Computed values

compound  symmetry  system  theory  remark  result
Cs4BaI5  R-3m  -  r2SCAN meta-GGA  -  theoretical band gap 0.0 eV
Mg2CdZn2Se5  Imm2  -  HSEsol  -  V/N 25 Å³ per atom
Cu1 Eu1 F1 Te1  P4/nmm, No. 129  -  HSE06 hybrid DFT  -  theoretical band gap 2.2 eV
CdSn2As2  I41/amd  -  r2SCAN meta-GGA  -  bulk elastic modulus 51 GPa
Si1 Ti2  I4/mcm, No. 140  -  r2SCAN, Reuss's bound at 300 K  -  Reuss bulk modulus K_R at 300 K (r2SCAN) 143.9 GPa
Si1 Te4 Zn2  I-42m, No. 121  -  vdW-DF3-opt2  -  V/N 30 Å³ per atom
Fe2 Ga3 Mn4  P-3m1, No. 164  -  r2SCAN, from the optical spectrum  -  plasma frequency of the Drude term 5.50 eV
SnNb2O6  C2/c  gap: HSE06, wavelength: 589, thickness: 500  an independent-particle absorption spectrum (r2SCAN, shifted to HSE06's gap)  -  theoretical absorption onset relative to the band gap 0.13 eV; refractive index at 589 nm 2.60; birefringence value (Δn) at λ = 589 nm 0.321
Ga2 Mg3 Y1  P6/mmm, No. 191  -  r2SCAN meta-GGA  -  V/N 22 Å³ per atom
Al1 In1 O6 Zn3  R3m, No. 160  -  r2SCAN meta-GGA  -  highest principal lattice thermal conductivity (LTC) at 300 K from an r2SCAN phonon BTE calculation 30.58 W m⁻¹ K⁻¹
Cd1 Cl3 Na1  Pnma, No. 62  -  an optimally tuned hybrid (PBE-based, with a spin-orbit correction)  -  theoretical difference between the minimum direct gap and the fundamental gap with the optimally tuned hybrid functional 0.00 eV
Cl1 Nd1 Pd1  P-3m1, No. 164  -  r2SCAN+rVV10  4f moments left out  magnetic moment 0.0 μB per atom
BaSi4O9  P-6c2  temperature: 300  Boltzmann equation in PET-MAD, on a structure that the potential relaxed and DFT didn't  -  coherence fraction κ_C/κ_L at 300 K (MLIP, BTE) 11.00 %; 4ph share of the total scattering rate of heat-carrying phonons at 300 K (phonon BTE with an ML potential) 4.0 %; phonon mean-free-path at a normalised accumulated thermal conductivity of 0.5 at 300 K (Peierls–Boltzmann equation, ML interatomic potential) 10.1 nm; MLIP lattice thermal conductivity in the a direction at 300 K from the phonon BTE 3.57 W m⁻¹ K⁻¹; lattice thermal conductivity along the b axis at 300 K from the Boltzmann transport equation with a machine-learning potential 3.57 W m⁻¹ K⁻¹; lattice contribution to the c-axis thermal conductivity at 300 K from Boltzmann transport theory with a machine learning potential (MLP) 8.59 W m⁻¹ K⁻¹
Sc2CI2  R-3m  -  HSE06+D3  -  E_f -1.1 eV/atom
B1 Cr3 O6  Pnma, No. 62  temperature: 300  GGA-PBEsol  -  4ph share of the total scattering rate of heat-carrying phonons in a PBEsol phonon BTE calculation at 300 K 4.8 %; thermal-conductivity-weighted median phonon mean free path Λ_50 at 300 K (Boltzmann transport, PBEsol) 129.9 nm
NiNb3S6  P6322  -  r2SCAN meta-GGA  -  largest atomic magnetic moment 1.22 μ_B; saturation magnetization 0.00 T; unsigned degree of spin polarisation at E_F 0.00 %; min(E_non-FM) − E_FM -10 meV per magnetic atom
H1 S1 Y1  P-6m2, No. 187  -  DD-r2SCANH with spin-orbit coupling  -  bandgap difference (lowest direct − fundamental, DD-r2SCANH) 0.46 eV
hafnium tin carbide MAX phase  -  -  r2SCAN meta-GGA  -  intraband plasma energy at the r2SCAN level 5.29 eV; 300 K resistivity of 8-nm-wide square nanowires calculated with the r²SCAN functional 24.4 μΩ cm; electrical resistivity due to phonon scattering at 77 K, calculated with Ziman's formula and the r2SCAN functional 2.51 μΩ cm; Drude momentum relaxation time at T = 300 K calculated with r²SCAN 11.3 fs; relative temperature coefficient of the electron-phonon resistivity, d(ln ρ)/dT, at 300 K 0.379 % per K; resistivity ratio of the least conductive to the most conductive direction at the r2SCAN level 2.09
Au2 Bi2 Ca3  Cmmm, No. 65  -  r2SCAN meta-GGA  -  bulk elastic modulus 49 GPa
aluminum monoselenide  P6_3/mmc, No. 194  -  r2SCAN's bands fitted to HSE06's (with spin-orbit coupling)  -  HSE06 band gap of the underlying bands, including spin–orbit coupling 1.60 eV
Ruddlesden-Popper Sr2TiO4  I4/mmm  -  an optimally tuned hybrid (PBE-based)  -  tuned amount of Fock exchange in the short range 23.2 %; quadratic spread of the Wannier function used to tune the functional 1.34 Å²
samarium stannate  Fd-3m, No. 227  -  r2SCAN meta-GGA  -  calculated density 7.41 g/cc; decomposition energy (negative if stable) -110 meV per atom
MgCdSi2P4  I-4  -  PBEsol, with HSE06's band energies  -  hole weighted mobility μ_w (mobility × DOS mass^(3/2)) 74 cm²/(V s); hole mobility perpendicular to the c axis in a tetragonal, trigonal or hexagonal crystal 140 cm²/(V s)
(001)-oriented Al3 Mg1 Ni1 surface  P2_1/m, No. 11  spin-restricted  r2SCAN meta-GGA  -  specific surface energy 1.2 J/m2